DFT results

RbKS (Pnma, No. 62), (102)-oriented surface; r2SCAN meta-GGA; surface formation energy 0.3 J m⁻²